DFT results

Task: estimate the BEEF-vdW result for InLaGa (space group P$\bar{6}$2m).
Answer: density of states within about 0.4 eV of the Fermi energy 0.640 states/eV per atom

Task: estimate the TM result for a Rb$_{2}$AgCoCl$_{6}$(10$\bar{1}$0) slab (space group P$\bar{3}$m1) (11.8 Å thick film) (remark: doubtful: it includes the strain energy of another functional's geometry).
Answer: γ$_{surf}$ 0.1 J/m²

Q: What does GGA-PBEsol give for a substitutional Ni impurity at the In site (Ni$_\text{In}$) (site 1 of 3) in In$_{7}$Te$_{10}$ (space group R32) (1-in-14 replacement) (remark: doubtful)?
A: The total spin moment m$_{s}$ of the cell is 0.198 Bohr magnetons and the maximum site-projected spin moment is 0.052 Bohr magnetons.

Q: What does r2SCAN+SOC give for Mo$_{3}$Ir$_{2}$Cu$_{3}$ (space group R32)?
A: The density of states within about 0.4 eV of the Fermi energy is 0.650 states/eV per atom.

Task: estimate the GGA-PBEsol result for TiCo$_{2}$P$_{2}$ (space group P$\bar{3}$m1).
Answer: cell volume per atom 13 Å³ per atom

Task: estimate the GW (G0W0 from r2SCAN) result for CsNaPbF6 (space group P312).
Answer: calculated largest eigenvalue gap in the neighborhood of the Fermi level 7.867 eV and calculated occupied-unoccupied gap 7.867 eV

Task: estimate the PBEsol+DMFT result for a substitutional Pt impurity at the Co site (Pt$_\text{Co}$) (site 1 of 3) in Sc$_{6}$IrCo$_{5}$ (space group C2/m) (1-in-15 replacement).
Answer: largest persistent d-electron local moment in the paramagnet 0.263 Bohr magnetons and largest unscreened (instantaneous) d-shell local moment 1.421 Bohr magnetons

Q: What does DFT-LDA give for a CaLaCuTe$_{3}$(010) slab (space group P2$_{1}$/m) (4.3 Å thick film)?
A: The electron affinity (EA) is 3.7 eV.

Q: What does HSE give for CaAl$_{2}$Se$_{4}$ (space group I422)?
A: The formation enthalpy is -1.3 eV atom⁻¹.

Q: What does PBEsol+DMFT give for a substitutional vanadium impurity at the Ti site in Ti$_{2}$CAs (space group R$\bar{3}$m) (1-in-14 replacement)?
A: The largest persistent d-electron local moment in the paramagnet is 0.245 Bohr magnetons and the largest unscreened (instantaneous) d-shell local moment is 1.826 Bohr magnetons.

Task: estimate the HSE12 result for an AgCu$_{3}$(110) slab (space group P4/mmm) (7.6 Å thick film) (remark: doubtful).
Answer: density of states within about 0.2 eV of the Fermi energy 0.174 states/eV per atom

Task: estimate the GGA-PBEsol result for a neutral Ce vacancy in BaCeN2 (space group P63/mmc) (32-atom cell) (remark: doubtful: the moment doesn't fit the electron count, so bands are partly filled on this k-mesh).
Answer: total spin moment m$_{s}$ of the cell 3.777 Bohr magnetons and maximum site-projected spin moment 0.385 Bohr magnetons